Computed values

With HSE06+D3(BJ), we obtain for HfTaS2Se2 [C2/m, #12] a calculated band gap of 0.00 eV. With SevenNet-0 (machine-learned potential), we obtain for Ti5Pb3 [P6_3/mcm, #193] a VRH shear modulus G of 19.63 GPa, an aggregate Young's modulus Y (VRH) of 54.25 GPa, an elastic tensor component C11 of 130.7 GPa, an elastic tensor component C12 of 92.18 GPa, an elastic tensor component C13 of 38.22 GPa and an elastic tensor component C33 of 110.8 GPa.